Compound	Symmetry	Case	Method	Remark	ε(0)	observed
sphalerite (ZnS)	-	sheared by +6.75% between the [110] and [001] axes	r2SCAN+D3(BJ)-ATM	-	8.5	ZnS (sphalerite, F-43m): static permittivity 8.32 (single crystal, clamped (constant strain))
Y4S2TeSeH4	C2/m	on the lattice of La4S2TeSeH4	r²SCAN	-	38.0	-
Na₂YBiO₄	P2/m, monoclinic	at 5 GPa	r²SCAN	doubtful: two programs disagree under PBEsol	38.3	-
KRhSe2	P-3m1	-	PBEsol	doubtful	13.7	-
CsNO₂	Cm, monoclinic	-	PBEsol	-	5.8	-
RbLiSnCl₆	P312, trigonal	at 1 GPa	r²SCAN	-	5.5	-
Be₄Se₃O	P4̄3m, cubic	-	LDA	-	9.5	-
Cs2Ag2ZrS4	C222	-	PBEsol	-	9.3	-
CaTiF6	Fm-3m	-	r²SCAN	-	5.9	-
Mg₂Sc₃AlO₈	R3̄m, rhombohedral	-	r²SCAN	-	12.5	-
ZnGa₂SeSTe₂	P1, triclinic	-3% biaxial strain parallel to (100), zero out-of-plane strain	PBEsol	-	12.4	-
Ca4Po3Te	Pm-3m	+2.4% biaxial strain in the (001) plane	PBEsol	-	14.8	-
SrCd₂F₆	P3̄1m, trigonal	-	PBEsol	-	7.7	-
Ga₃AlP₂As₂	P3m1, trigonal	under uniaxial strain of +1.6% in the [11̄00] direction	r²SCAN	doubtful	11.6	-
YLuVAsO₈	I4̄m2, tetragonal	-	LDA+U	-	10.4	-
Mg₃Zn₂Se₅	I4̄m2, tetragonal	under uniaxial strain of +1% in the [110] direction	PBEsol	-	8.4	-
RbLiMoO₄	I4̄, tetragonal	-	r2SCAN+D3(BJ)-ATM	-	5.2	-
BaCu2GeS4	P3121	-	r²SCAN	-	10.4	-
LiCl₂	P1̄, triclinic	-	r²SCAN	doubtful	5.7	-
Mg2GaPN4	Pmn21	+1.6% biaxial strain in the (001) plane, other dimensions held	PBEsol	-	9.8	-
SrCuH₃	Cmc2₁, orthorhombic	at 5 GPa	PBEsol	doubtful	11.9	-
PbHfO3	Ima2	-	PBEsol	-	29.1	PbHfO3 (perovskite): static permittivity 100
RbC2O2	C2/m	on the lattice of CsC2O2	r²SCAN	-	8.4	-
NaBrF2	P63/mmc	-1.5% uniaxial strain along [0001], other dimensions held	r²SCAN	-	6.1	-
tetragonal scheelite BiVO₄	I4₁/a, tetragonal	ε_biax = +2% in the (001) plane	r²SCAN	-	127.2	unstrained BiVO4 (C2/c): static permittivity 68 (ceramic, microwave frequency)
BeCdGeS₃O	P1, triclinic	+2% biaxial strain parallel to (010), zero out-of-plane strain	r²SCAN	-	9.7	-
LiAlSn₂O₆	R3, rhombohedral	-	r²SCAN	-	11.2	-
Zr₃GeO₈	I4̄2m, tetragonal	sheared by +2.25% between the [001] and [110] axes	r²SCAN	-	22.7	-
Mg₂SnSe₄	I4̄2m, tetragonal	-	PBEsol	-	8.5	-
BN	F-43m	+2% uniaxial strain along [001]	r²SCAN	-	7.0	unstrained BN (zincblende, F-43m): static permittivity 7.1
Ba₂SrSO₆	Fm3̄m, cubic	-	PBEsol	-	16.4	-
Ga₄AlP₅	I4̄m2, tetragonal	-	PBEsol	-	12.2	-